Simulation summary

According to r2SCAN+U and HSE06, ramsdellite MnO2 has an ε_s of 14.8. When MnO2 (pyrolusite, P42/mnm) is measured, the static permittivity is 12.8.
At the r²SCAN level, Hf2Pt2AlSb (space group I-42d) shows an ε_s of 19.3.
According to r²SCAN, cubic CaIn2O4 (space group Fd-3m) has an ε_s of 9.3.
At the r2SCAN and r2SCAN+rVV10 level, Ba2SrAs2 (space group P21/c) shows an ε_s of 17.3.
At the r2SCAN and HSE06 level, triclinic NaAgZr2F11 (space group P-1) shows an ε_s of 7.9.
According to r²SCAN, tetragonal Ag2Cu2TiS4 (space group I-42m) has an ε_s of 8.8.
According to r²SCAN, SrCuScTeS2 (space group Cmcm) has an ε_s of 18.4.
At the r²SCAN level, orthorhombic KAgCO3 (space group Ibca) shows an ε_s of 6.2.